First-principles data

rubidium mercury cadmium telluride (Rb2HgCd2Te4) [#23], V_{Cd} (q = 0) center by r²SCAN+rVV10 -> total magnetic moment difference (cell with one vacancy minus perfect cell) 0.00 Bohr magnetons
Be7C2N2 [Pmma], neutral N vacancy by DFT (r2SCAN) -> total magnetic moment difference (cell with one vacancy minus perfect cell) 1 Bohr magnetons
Ag2Y7CaGeSi6As3 [#8], V_{Y} (q = 0) center by DFT (r2SCAN) -> total magnetic moment difference (cell with one vacancy minus perfect cell) 0.00 Bohr magnetons
Ra4CuAsS3 [P-3m1], neutral S vacancy by DFT (r2SCAN) -> total magnetic moment difference (cell with one vacancy minus perfect cell) 0.96 Bohr magnetons
Lu2ZnSe4 [R-3m], neutral Se vacancy by DFT (r2SCAN) -> total magnetic moment difference (cell with one vacancy minus perfect cell) 0.00 Bohr magnetons
niobium aluminum carbide (Nb3Al2C) [#213], V_{Al} (q = 0) center by DFT (r2SCAN) -> total magnetic moment difference (cell with one vacancy minus perfect cell) 0.00 Bohr magnetons
silver osmium oxide (AgOsO3) [#216], V_{O} (q = 0) center by DFT (r2SCAN) -> total magnetic moment difference (cell with one vacancy minus perfect cell) 0.02 Bohr magnetons
VCuAgRbTe4 [#40], Vac_{Ag} (q = 0) center by DFT (r2SCAN) -> total magnetic moment difference (cell with one vacancy minus perfect cell) 0.00 Bohr magnetons
FeKGe3O8 [#2], V_{O} (q = 0) center by r²SCAN+U -> total magnetic moment difference (cell with one vacancy minus perfect cell) 0.00 Bohr magnetons
yttrium platinum germanide (Y2PtGe) [#38], V_{Pt} (q = 0) center by DFT (r2SCAN) -> total magnetic moment difference (cell with one vacancy minus perfect cell) 0.00 Bohr magnetons
rubidium sodium tantalum oxide (RbNaTa2O6) [#123], V_{O} (q = 0) center by DFT (r2SCAN) -> total magnetic moment difference (cell with one vacancy minus perfect cell) 0.00 Bohr magnetons
Zn2SiO4 [R-3], neutral O vacancy by DFT (r2SCAN) -> total magnetic moment difference (cell with one vacancy minus perfect cell) 0.00 Bohr magnetons
lithium iron aluminum oxide (Li2FeAlO4) [#7], V_{O} (q = 0) center by r²SCAN+U -> total magnetic moment difference (cell with one vacancy minus perfect cell) 0.00 Bohr magnetons
sodium lithium nickel oxide (NaLi2Ni2O4) [#12], V_{O} (q = 0) center by r²SCAN+U -> total magnetic moment difference (cell with one vacancy minus perfect cell) 0.00 Bohr magnetons
silver vanadium oxide (Ag7V8O24) [#6], Vac_{O} (q = 0) center by DFT (r2SCAN) -> total magnetic moment difference (cell with one vacancy minus perfect cell) -3.03 Bohr magnetons
GaCa3NaAs2Te2 [#14], V_{Te} (q = 0) center by r²SCAN+rVV10 -> total magnetic moment difference (cell with one vacancy minus perfect cell) 0.00 Bohr magnetons
V2SiO4 [#62], Vac_{V} (q = 0) center by r²SCAN+U -> total magnetic moment difference (cell with one vacancy minus perfect cell) 2.83 Bohr magnetons
ordered TiGe0.5Si1.5 [#59], V_{Ti} (q = 0) center by DFT (r2SCAN) -> total magnetic moment difference (cell with one vacancy minus perfect cell) 0.00 Bohr magnetons
calcium manganese hafnium nitride (Ca7MnHf6N14) [#148], V_{N} (q = 0) center by DFT (r2SCAN) -> total magnetic moment difference (cell with one vacancy minus perfect cell) 1 Bohr magnetons
lead bismuth sulfide (PbBi2S4) [#166], V_{Bi} (q = 0) center by r²SCAN+rVV10 -> total magnetic moment difference (cell with one vacancy minus perfect cell) 1 Bohr magnetons
silver zirconium oxide (Ag3ZrO4) [#12], V_{O} (q = 0) center by DFT (r2SCAN) -> total magnetic moment difference (cell with one vacancy minus perfect cell) 2 Bohr magnetons
half-Heusler HfNiSn [F-43m], neutral Ni vacancy by DFT (r2SCAN) -> total magnetic moment difference (cell with one vacancy minus perfect cell) 0.00 Bohr magnetons
AlSiCN [#156], V_{N} (q = 0) center by DFT (r2SCAN) -> total magnetic moment difference (cell with one vacancy minus perfect cell) 0.00 Bohr magnetons
CaIr intermetallic [#141], V_{Ca} (q = 0) center by DFT (r2SCAN) -> total magnetic moment difference (cell with one vacancy minus perfect cell) 0.00 Bohr magnetons
CaPt2In7 intermetallic [#139], V_{In} (q = 0) center by DFT (r2SCAN) -> total magnetic moment difference (cell with one vacancy minus perfect cell) 0.00 Bohr magnetons
lithium magnesium nickel oxide (LiMg2NiO4) [#64], V_{O} (q = 0) center by r²SCAN+U -> total magnetic moment difference (cell with one vacancy minus perfect cell) 1.11 Bohr magnetons
manganese cobalt silicide (MnCoSi4) [#123], V_{Mn} (q = 0) center by DFT (r2SCAN) -> total magnetic moment difference (cell with one vacancy minus perfect cell) 0.59 Bohr magnetons
Sr2LaCu2O7 [I4/mmm], neutral O vacancy by DFT (r2SCAN) -> total magnetic moment difference (cell with one vacancy minus perfect cell) 0.42 Bohr magnetons
Nb2OsB2 [P4/mnc], neutral Nb vacancy by DFT (r2SCAN) -> total magnetic moment difference (cell with one vacancy minus perfect cell) 0.00 Bohr magnetons
NaAg3O4 [P21/c], neutral O vacancy by DFT (r2SCAN) -> total magnetic moment difference (cell with one vacancy minus perfect cell) 0.00 Bohr magnetons
magnesium scandium zirconium nitride (MgScZrN3) [#151], V_{N} (q = 0) center by DFT (r2SCAN) -> total magnetic moment difference (cell with one vacancy minus perfect cell) 0.00 Bohr magnetons
ErHfN2 [Fd-3m], neutral N vacancy by DFT (r2SCAN) (remark: 4f moments left out) -> total magnetic moment difference (cell with one vacancy minus perfect cell) 0.00 Bohr magnetons